According to HSE06, a (101)-oriented Mn$_3$B$_2$ surface (P4/mbm, No. 127) (thickness t = 3.8 Å) has a density of states within about 0.2 eV of the Fermi level of 0.242 states/eV per atom, a spin polarisation near the Fermi level of -2.11 % and a largest spin moment on one atom of 3.739 μB.
At the HSE06 level, a (110)-oriented Au$_4$ZrSc$_5$ surface (P4/mmm, No. 123) (thickness t = 7.0 Å) shows a density of states within about 0.2 eV of the Fermi level of 0.703 states/eV per atom.
At the HSEsol+SOC level, BiZrHf (I4mm, No. 107) shows a density of states within about 0.2 eV of the Fermi level of 0.756 states/eV per atom and a mean Fermi velocity of 3.002 10⁵ m/s.
At the HSE06 level, a (001)-oriented Sn$_6$InRh$_4$ surface (I-42m, No. 121) (thickness t = 14.5 Å) (remark: doubtful) shows a density of states within about 0.2 eV of the Fermi level of 0.284 states/eV per atom.
At the PBEsol level, a (110)-oriented Co$_4$IrFe surface (Pmmm, No. 47) (thickness t = 4.1 Å) (remark: not the ground state) shows a density of states within about 0.2 eV of the Fermi level of 1.283 states/eV per atom, a spin polarisation near the Fermi level of -13.66 % and a largest spin moment on one atom of 2.632 μB.
According to HISS+SOC, Ta2Nb (I4/mmm) has a density of states within about 0.2 eV of the Fermi level of 1.092 states/eV per atom and a mean Fermi velocity of 5.599 10⁵ m/s.
At the rVV10 level, SnIn (P-6m2, No. 187) shows a density of states within about 0.2 eV of the Fermi level of 0.488 states/eV per atom and a mean Fermi velocity of 12.43 10⁵ m/s.
At the PBEsol level, ScY$_3$Mg$_2$ (P4/mmm, No. 123) shows a density of states within about 0.2 eV of the Fermi level of 1.454 states/eV per atom, a shear modulus (Hill average) of 20.59 GPa, a Young's modulus (Hill average) of 53.33 GPa, an elastic constant C11 of 63.39 GPa, an elastic constant C12 of 32.74 GPa and an elastic constant C13 of 39.49 GPa.
At the HSE06 level, a (11-20)-oriented Cu$_2$CaAs$_2$ surface (P-3m1, No. 164) (thickness t = 8.0 Å) shows a density of states within about 0.2 eV of the Fermi level of 0.437 states/eV per atom.
According to HSE06, a (11-20)-oriented AlPdSrBa surface (R3m, No. 160) (thickness t = 6.6 Å) has a density of states within about 0.2 eV of the Fermi level of 0.737 states/eV per atom.
At the PBEsol+D3 level, GaAgTe$_2$ (R3m, No. 160) shows a density of states within about 0.2 eV of the Fermi level of 0.258 states/eV per atom and a mean Fermi velocity of 3.394 10⁵ m/s.
According to PBEsol, a (100)-oriented ScTe$_2$ surface (Immm, No. 71) (thickness t = 11.7 Å) (remark: doubtful) has a density of states within about 0.2 eV of the Fermi level of 0.433 states/eV per atom.
According to HSE06, a (110) film of Fe4PtNi (about 8 Å thick (on the ordered crystal's own axes), with Co for the outermost Fe) has a density of states within about 0.2 eV of the Fermi level of 0.277 states/eV per atom, a spin polarisation near the Fermi level of -36.21 % and a largest spin moment on one atom of 3.303 μB.
According to PBEsol, a (10-10)-oriented InTi$_2$N MAX phase surface (thickness t = 13.2 Å) has a density of states within about 0.2 eV of the Fermi level of 0.824 states/eV per atom.
According to LDA, CaZn2Bi2 (P-3m1) has a density of states within about 0.2 eV of the Fermi level of 0.079 states/eV per atom.
At the AM05 level, the (10-10) surface of La3Pt2In3 (P-62m) (13.5 Å film) shows a density of states within about 0.2 eV of the Fermi level of 0.688 states/eV per atom.